4H-SiC (P63mc), C on Si's site next to C on Si's site, 4H polytype, charge +2, C1 symmetry, atom: the defect's C with the longer distance to its nearest C, with 3 C as neighbours; r²SCAN (remark: the structure may be metastable in r2SCAN; the structure changed as it relaxed; further local modes may be missing); largest principal self-force constant with all other atoms frozen 30.6 eV/Å²; middle eigenvalue of the on-site force-constant matrix with all other atoms held fixed 30.1 eV/Å²; on-site force constant along the softest direction (all other atoms fixed) 19.1 eV/Å²
α-quartz silicon dioxide, C–H complex (C_Si–H_i), charge -1, C1 symmetry, atom: the defect's C, with 1 H and 3 O as neighbours; r²SCAN; largest principal self-force constant with all other atoms frozen 68.3 eV/Å²; middle eigenvalue of the on-site force-constant matrix with all other atoms held fixed 36.4 eV/Å²; on-site force constant along the softest direction (all other atoms fixed) 33.5 eV/Å²